Simulation summary

Calculations on Pt migration by the vacancy mechanism in NbB2 in P6/mmm (on Nb's site, paired with a vacancy of Nb) with RPBE on r²SCAN geometries (remark: not checked against measurements) yield a solute-vacancy binding energy (positive if they attract) of 0.51 eV.
Calculations on Mn migration by the vacancy mechanism in Ru2Al3 in I4/mmm (on Al's site, paired with a vacancy of Al) with optB86b-vdW on r²SCAN geometries (remark: not checked against measurements) yield a solute-vacancy binding energy (positive if they attract) of -0.03 eV.
With PBEsol on r²SCAN geometries, we obtain for vacancy-mediated Ti diffusion in cubic RhAl in Pm3̄m (substitutional on the Al site, paired with V_Al) (remark: not checked against measurements) a solute-vacancy binding energy (positive if they attract) of 0.09 eV.
With r²SCAN, we obtain for vacancy-mediated Re diffusion in cubic RuTi in Pm3̄m (substitutional on the Ru site, paired with V_Ru) (remark: not checked against measurements) a solute-vacancy binding energy (positive if they attract) of -0.04 eV.
Calculations on Mn migration by the vacancy mechanism in ZrC in Fm-3m (on C's site, paired with a vacancy of C) with PBEsol on r²SCAN geometries (remark: not checked against measurements) yield a solute-vacancy binding energy (positive if they attract) of 0.55 eV.
With r²SCAN, we obtain for Cd migration by the vacancy mechanism in TaC in Fm-3m (on Ta's site, paired with a vacancy of Ta) (remark: not checked against measurements) a solute-vacancy binding energy (positive if they attract) of -0.05 eV.
With PBEsol on r²SCAN geometries, we obtain for Rh migration by the vacancy mechanism in IrAl in Pm-3m (on Al's site, paired with a vacancy of Al) (remark: not checked against measurements; may not be converged with the cell's size) a solute-vacancy binding energy (positive if they attract) of -0.18 eV.
Calculations on vacancy-mediated Sn diffusion in trigonal Nb₂N in P3̄1m (substitutional on the Nb site, paired with V_Nb) with optB86b-vdW on r²SCAN geometries (remark: not checked against measurements; the host rearranges differently round the pair and the lone vacancy) yield a solute-vacancy binding energy (positive if they attract) of 0.71 eV.
With RPBE on r²SCAN geometries, we obtain for vacancy-mediated Ir diffusion in cubic NbC in Fm3̄m (substitutional on the Nb site, paired with V_Nb) (remark: not checked against measurements; the ideal crystal is unstable in this method) a solute-vacancy binding energy (positive if they attract) of 0.28 eV.
With PBEsol on r²SCAN geometries, we obtain for Pt migration by the vacancy mechanism in V2AlC in P63/mmc (on Al's site, paired with a vacancy of Al) (remark: not checked against measurements) a solute-vacancy binding energy (positive if they attract) of -0.02 eV.
Calculations on vacancy-mediated K diffusion in trigonal W₂C in P3̄1m (substitutional on the W site, paired with V_W) with RPBE on r²SCAN geometries (remark: not checked against measurements) yield a solute-vacancy binding energy (positive if they attract) of 1.89 eV.
Calculations on Bi migration by the vacancy mechanism in NbSi2 in P6222 (on Si's site, paired with a vacancy of Si) with optB86b-vdW on r²SCAN geometries (remark: not checked against measurements) yield a solute-vacancy binding energy (positive if they attract) of 0.88 eV.
Calculations on Ge migration by the vacancy mechanism in WC in P-6m2 (on C's site, paired with a vacancy of C) with r²SCAN (remark: not checked against measurements) yield a solute-vacancy binding energy (positive if they attract) of 0.23 eV.
With r²SCAN, we obtain for vacancy-mediated Ge diffusion in tetragonal WSi₂ in I4/mmm (substitutional on the Si site, paired with V_Si) (remark: not checked against measurements; may not be converged with the cell's size) a solute-vacancy binding energy (positive if they attract) of 0.22 eV.
With RPBE on r²SCAN geometries, we obtain for vacancy-mediated Cr diffusion in hexagonal TiB₂ in P6/mmm (substitutional on the Ti site, paired with V_Ti) (remark: not checked against measurements; may not be converged with the cell's size) a solute-vacancy binding energy (positive if they attract) of 0.43 eV.
Calculations on vacancy-mediated Sn diffusion in orthorhombic TiSi₂ in Cmcm (Si-site substitution plus Si vacancy, a < c < b cell convention) with RPBE on r²SCAN geometries (remark: not checked against measurements) yield a solute-vacancy binding energy (positive if they attract) of 0.31 eV.